Calculated properties

[r2SCAN+U] Mn2B6O11 (space group P4bm): calculated density = 3.72 g/cm^3, decomposition energy ΔE_d (compound minus competing phases) = 132 meV atom⁻¹
[r2SCAN] rhombohedral La2CoCrO6 (space group R-3, #148): calculated density = 7.07 g/cm^3, decomposition energy ΔE_d (compound minus competing phases) = 0 meV atom⁻¹, cohesive energy (E_coh) = 6.18 eV atom⁻¹
[r2SCAN] tetragonal Cs2PdI6 (space group I4/mmm, #139): calculated density = 4.91 g/cm^3, decomposition energy ΔE_d (compound minus competing phases) = 14 meV atom⁻¹, cohesive energy (E_coh) = 2.37 eV atom⁻¹
[r2SCAN+U] orthorhombic V2SeBr3 (space group Ima2, #46): calculated density = 4.51 g/cm^3, decomposition energy ΔE_d (compound minus competing phases) = 62 meV atom⁻¹
[r2SCAN+U] BaCr2F12 (space group R-3): calculated density = 3.59 g/cm^3, decomposition energy ΔE_d (compound minus competing phases) = -3 meV atom⁻¹
[PBE] orthorhombic YbHfO3 (space group Pnma, #62): calculated density = 10.17 g/cm^3, decomposition energy ΔE_d (compound minus competing phases) = -32 meV atom⁻¹, cohesive energy (E_coh) = 6.77 eV atom⁻¹
[r2SCAN] antiperovskite FeCo3N: calculated density = 7.98 g/cm^3, decomposition energy ΔE_d (compound minus competing phases) = 84 meV atom⁻¹, cohesive energy (E_coh) = 4.73 eV atom⁻¹, electronic DOS g(E_F) = 0.65 per eV per atom
[PBE] tetragonal EuAu2Al2 (space group I4/mmm, #139): calculated density = 9.41 g/cm^3, decomposition energy ΔE_d (compound minus competing phases) = -37 meV atom⁻¹, cohesive energy (E_coh) = 3.67 eV atom⁻¹, electronic DOS g(E_F) = 0.83 per eV per atom